loss of one H atom from adsorbed CNH₂ to the surface, forming CNH* and H*, on Si-terminated TaSi₂(101̄2) was studied in RPBE//rev-vdW-DF2 (remark: not checked against measurements; the surface itself rearranges), where its energy of reaction with all species adsorbed separately equals -0.15 eV.
Within rev-vdW-DF2, the reaction CHCO* → CH* + CO* on W(110) (remark: not checked against measurements) is found to have an energy of reaction with all species adsorbed separately of -0.30 eV.
Within HSE06-D3(BJ)//r2SCAN+rVV10, the reaction [C4H11O3P]* + Ru(tmm)(CO)3 → [C4H11O3P]Ru(tmm)(CO)2* + CO (Ru(tmm)(CO)3 = tricarbonyl(trimethylenemethane)ruthenium) at a full inhibitor layer of butylphosphonic acid (bound by BuPO3H2 + OH* → PC4H10O3* + H2O; 3.4 per nm²) on amorphous TiO₂ with 4.1 OH/nm² (cell footprint 1.46 nm²) (remark: not checked against measurements; one patch of a glass that a learned potential made) is found to have an E(adsorbed products) − E(separated reactants) of 0.63 eV.
MoO(C₂H₄)F₃* → MoOF₃* + C₂H₄* on Mo(110) was studied in r2SCAN+rVV10//rev-vdW-DF2 (remark: this method puts whole depositions too far uphill), where its energy of reaction with all species adsorbed separately equals -0.45 eV.
Within RPBE//rev-vdW-DF2, the reaction Rh(acac)(cod)* → Rh(acac)* + cod* on Rh(211) (acac: acetylacetonate, cod: 1,5-cyclooctadiene) (remark: this method puts whole depositions too far uphill) is found to have an energy of reaction with all species adsorbed separately of -1.19 eV.
Within optB88-vdW//r2SCAN+rVV10, the reaction [C4H7O]* + Ru(tmm)(CO)3 → [C4H7O]Ru(tmm)(CO)2* + CO (Ru(tmm)(CO)3 = tricarbonyl(trimethylenemethane)ruthenium) at a full inhibitor layer of butanal (bound by butanal → C4H7O* + ½ H2; 5.6 per nm²) on clean (100)-oriented TiN surface (cell footprint 1.78 nm²) (remark: not checked against measurements) is found to have an E(adsorbed products) − E(separated reactants) of 1.95 eV.
the reaction Ru(chd)* + O* → Ru* + cyclo[CH(O)CH2CH2CHCHCH]* on Ru(10-15) (chd: 1,3-cyclohexadiene) was studied in rev-vdW-DF2 (remark: this method puts whole depositions too far uphill), where its energy of reaction with all species adsorbed separately equals 1.35 eV.
Within r2SCAN+rVV10//rev-vdW-DF2, loss of one O atom from adsorbed MoO₂Cl₂ to the surface, forming MoOCl₂* and O*, on Si-terminated Mo₃Si(110) (remark: this method puts whole depositions too far uphill) is found to have an energy of reaction with all species adsorbed separately of 0.09 eV.